Q: What does GGA-PBEsol give for a neutral W-on-Nb antisite in TaNb2W4Mo (space group Pmmm) (32-atom cell)?
A: The D(E) averaged from about 0.4 eV below to about 0.4 eV above E_F is 0.496 states/eV per atom.

Task: estimate the PET-OMat-S (machine-learned potential) result for P substituting for As (4-fold site) in Ca2Cu4GeAs3 (space group C222) (1 in 9).
Answer: substitution energy E_sub 0.0 eV

Q: What does PET-OMat-S (machine-learned potential) give for a (110) slab of Sn₂PbSSe₂ (space group I4/mmm) (14.8 Å thick film)?
A: The surface formation energy is 0.2 J/m².

Q: What does r²SCAN give for a (110) slab of Al₄Co₅W (space group P4/mmm) (7.8 Å thick film)?
A: The surface formation energy is 2.7 J/m².